Simulation summary

Within r²SCAN+rVV10, the reaction NiCp2 → C10H9Ni* + H* (by C-H scission; NiCp2 = bis(cyclopentadienyl)nickel) at a full inhibitor layer of (dimethylamino)trimethylsilane (bound by SiMe3(NMe2) → SiC5H14N* + ½ H2; 1.9 per nm²), less one molecule per cell, on Ru(0001) (clean surface) (A = 1.57 nm² per cell) is found to have a QTAIM charge of the reacting Ru atom at the transition state of 0.11 e, a QTAIM charge of the reacting C atom at the transition state of -0.27 e and a QTAIM charge of the reacting H atom at the transition state of -0.06 e.